{"formula": "Sc2ZrCd", "sg": "P4/mmm", "xc": "r2SCAN meta-GGA", "bulk modulus [GPa]": 71}
{"formula": "PaIr3", "sg": "Pm-3m", "xc": "r2SCAN meta-GGA", "bulk modulus [GPa]": 275}